First-principles data

PBEsol predicts that WMoO6 (#38) ((001) plane strained biaxially by +1.6%) has a longest Mo bond length in the first coordination shell of 1.908 Å and a relative change in the (001) interplanar spacing of -1.485 %.

rev-vdW-DF2 gives MoWSe2Te2 (#8) (under uniaxial strain of +2.4% in the [010] direction) a longest Mo bond length in the first coordination shell of 2.740 Å and a strain averaged over the two transverse directions of -0.520 %.

PBEsol predicts that TiMo2SnS8 (C2/m) (+1.5% uniaxial strain along [100]) has a longest Mo bond length in the first coordination shell of 2.412 Å and a strain averaged over the two transverse directions of -0.288 %.

PBEsol gives PtRhMo2 (#25) ((100) plane strained biaxially by +0.8%) a longest Mo bond length in the first coordination shell of 2.795 Å and a relative change in the (100) interplanar spacing of -0.872 %.

rev-vdW-DF2 predicts that MoCrO6 (#11) ((001) plane strained biaxially by -2.25%) has a longest Mo bond length in the first coordination shell of 1.899 Å and a relative change in the (001) interplanar spacing of 3.762 %.

rVV10 gives MoWTe4 (#59) (under uniaxial strain of -1.5% in the [001] direction) a longest Mo bond length in the first coordination shell of 2.765 Å and a strain averaged over the two transverse directions of 0.314 %.

PBEsol gives WMo2Si6 (C222) a longest Mo bond length in the first coordination shell of 2.669 Å.

PBE+D3(BJ) predicts that MoWSTe2Se (#31) ((010) plane strained biaxially by +3.6%) has a longest Mo bond length in the first coordination shell of 2.740 Å and a relative change in the (010) interplanar spacing of -1.567 %.

r2SCAN gives W2MoO9 (#65) a longest Mo bond length in the first coordination shell of 1.898 Å.

PBE gives MoWNb2O8 (#12) ((100) plane strained biaxially by +2.4%) a longest Mo bond length in the first coordination shell of 2.097 Å and a relative change in the (100) interplanar spacing of -2.924 %.

PBE+D3(BJ) predicts that Mo3ZrSe3Te5 (#6) ((001) plane strained biaxially by +2.25%) has a longest Mo bond length in the first coordination shell of 2.996 Å and a relative change in the (001) interplanar spacing of -2.405 %.

PBEsol predicts that Mo6W (#69) ((001) plane strained biaxially by +0.75%) has a longest Mo bond length in the first coordination shell of 2.734 Å and a relative change in the (001) interplanar spacing of -0.669 %.

PBE gives Al4MoNb (#22) (under an applied pressure of 10 GPa) a longest Mo bond length in the first coordination shell of 2.818 Å and a ΔV/V_0 of -6.504 %.

PBEsol gives W2MoSi6 (C222) (-1% biaxial strain in the (010) plane) a longest Mo bond length in the first coordination shell of 2.690 Å and a relative change in the (010) interplanar spacing of 0.542 %.

r2SCAN+D3(BJ) predicts that Mo3TaS8 (#44) ((010) plane strained biaxially by +1.5%) has a longest Mo bond length in the first coordination shell of 2.423 Å and a relative change in the (010) interplanar spacing of -0.455 %.

PBE+D3(BJ) gives Mo3WS8 (#44) ((010) plane strained biaxially by -1.5%) a longest Mo bond length in the first coordination shell of 2.396 Å and a relative change in the (010) interplanar spacing of 0.531 %.

PBEsol predicts that HfMo2N3 (C2/m) (+0.8% biaxial strain in the (010) plane) has a longest Mo bond length in the first coordination shell of 2.241 Å and a relative change in the (010) interplanar spacing of -0.602 %.

PBEsol predicts that Fe2MoB4 (#71) (under uniaxial strain of +0.75% in the [001] direction) has a longest Mo bond length in the first coordination shell of 2.459 Å and a strain averaged over the two transverse directions of -0.196 %.

PBE predicts that Mo2C (Pbcn) has a longest Mo bond length in the first coordination shell of 2.129 Å.

LDA gives Mo5Ta (#10) (under uniaxial strain of -1.5% in the [010] direction) a longest Mo bond length in the first coordination shell of 3.197 Å and a strain averaged over the two transverse directions of 0.503 %.

rev-vdW-DF2 predicts that MoW3Se8 (#25) (under uniaxial strain of +0.8% in the [100] direction) has a longest Mo bond length in the first coordination shell of 2.545 Å and a strain averaged over the two transverse directions of -0.154 %.

PBE predicts that Nb2WMo (Cmm2) (+0.8% uniaxial strain along [100]) has a longest Mo bond length in the first coordination shell of 3.253 Å and a strain averaged over the two transverse directions of -0.234 %.

PBEsol gives FeMoB2 (#26) ((100) plane strained biaxially by +1%) a longest Mo bond length in the first coordination shell of 2.353 Å and a relative change in the (100) interplanar spacing of -0.737 %.

rev-vdW-DF2 predicts that Mo3WTe8 (#44) (under uniaxial strain of -0.5% in the [001] direction) has a longest Mo bond length in the first coordination shell of 2.732 Å and a strain averaged over the two transverse directions of 0.097 %.

r2SCAN gives NiPt4Mo2Si5 (#6) (under uniaxial strain of +1% in the [001] direction) a longest Mo bond length in the first coordination shell of 3.061 Å and a strain averaged over the two transverse directions of -0.343 %.

r2SCAN predicts that Ru4MoNb3 (#47) (under an applied pressure of 20 GPa) has a longest Mo bond length in the first coordination shell of 2.923 Å and a ΔV/V_0 of -6.842 %.

r2SCAN predicts that Mo7WN8 (#8) ((010) plane strained biaxially by +3%) has a longest Mo bond length in the first coordination shell of 2.346 Å and a relative change in the (010) interplanar spacing of -1.671 %.

PBEsol gives Mo2W3 (#69) ((100) plane strained biaxially by -1.2%) a longest Mo bond length in the first coordination shell of 2.712 Å and a relative change in the (100) interplanar spacing of 0.892 %.

r2SCAN gives Mo2P3F3 (#65) (under an applied pressure of 1.5 GPa) a longest Mo bond length in the first coordination shell of 2.333 Å and a ΔV/V_0 of -1.369 %.

r2SCAN predicts that V3MoO8 (#8) (under an applied pressure of 6 GPa) has a longest Mo bond length in the first coordination shell of 2.152 Å and a ΔV/V_0 of -2.974 %.

PBEsol predicts that MoNbAs2 (#25) has a longest Mo bond length in the first coordination shell of 2.558 Å.

PBE+D3(BJ) predicts that MoWSSe3 (#8) ((100) plane strained biaxially by -1.6%) has a longest Mo bond length in the first coordination shell of 2.526 Å and a relative change in the (100) interplanar spacing of 0.630 %.